Simulation summary

Crystal	Space group	Case	Theory	Result
Cu4Al	P213	holes	HSE06+SOC	Seebeck coefficient at 600 K (doping 1e+18 per cm³) 3 μV/K; Seebeck coefficient at 600 K (doping 1e+19 per cm³) 3 μV/K; Seebeck coefficient at 600 K (doping 1e+20 per cm³) 3 μV/K; Seebeck coefficient at 600 K (doping 1e+21 per cm³) 3 μV/K
koettigite (Zn$_3$(AsO$_4$)$_2$·8H$_2$O)	-	electron transport	HSE06+SOC	Seebeck coefficient at 600 K (doping 1e+18 per cm³) -477 μV/K; Seebeck coefficient at 600 K (doping 1e+19 per cm³) -282 μV/K; Seebeck coefficient at 600 K (doping 1e+20 per cm³) -112 μV/K
Mg$_3$Si$_9$B$_{36}$C	No. 160	electron transport	r2SCAN+SOC	Seebeck coefficient at 600 K (doping 1e+18 per cm³) -578 μV/K; Seebeck coefficient at 600 K (doping 1e+19 per cm³) -380 μV/K; Seebeck coefficient at 600 K (doping 1e+20 per cm³) -194 μV/K; Seebeck coefficient at 600 K (doping 1e+21 per cm³) -63 μV/K
Nb$_2$PdS$_5$	No. 12	electron transport	HSE06+SOC	Seebeck coefficient at 600 K (doping 1e+18 per cm³) 10 μV/K; Seebeck coefficient at 600 K (doping 1e+19 per cm³) 10 μV/K; Seebeck coefficient at 600 K (doping 1e+20 per cm³) 5 μV/K; Seebeck coefficient at 600 K (doping 1e+21 per cm³) -35 μV/K